Simulation summary

monoclinic HfO2 (P2_1/c), F_i, net magnetization 1 μB (q = 0), 0 μB (q = -1), metastable geometry for q = -1 by r²SCAN -> mass-weighted displacement ΔQ between the charge states (0/-1) 3.91 amu^½ Å, largest displacement of an atom between the charge states (0/-1) 0.32 Å